Simulation summary

Formula  Symmetry  System  Theory  Remark  Result
epsilon-ditungsten carbide  -  F substitutional on C (site 1 of 2), on 1 of 9 sublattice sites  SCAN  doubtful: it includes the strain energy of another functional's geometry  substitutional energy 2.8 eV
GeBiSbSe$_4$  R3m, No. 160  Ti substitutional on Bi, on 1 of 4 sublattice sites  rev-vdW-DF2  -  a-axis lattice constant 4.028 Å; unit-cell edge length c 38.84 Å; average nearest-neighbor distance at the 6-coordinate dopant site 2.655 Å; ΔV$_{atom}$/V$_{atom}$ -2.190 %
WTiSi$_2$  Imm2, No. 44  -  PBEsol  -  formation energy -0.4 eV per atom
Ga$_2$GeTe  R3m, No. 160  -  PBE+D3(BJ)  -  DOS near E$_F$ (about ±0.2 eV) 0.062 states/eV per atom
Ru$_3$IrO$_8$  P2/m, No. 10  -  PBEsol  -  formation energy -1.1 eV per atom
Mg3S2Se  P3m1  -  r2SCAN  -  computed largest E$_g$ near the Fermi energy 3.429 eV; computed gap between the highest occupied and lowest unoccupied levels 3.429 eV
GaInO$_3$ (11$\bar{2}$0)  R3c, No. 161  10.5 Å thin film  WC  -  electron affinity 5.6 eV
MoFeP (001)  Pnma, No. 62  13.3 Å thin film  LDA  doubtful  DOS near E$_F$ (about ±0.2 eV) 1.021 states/eV per atom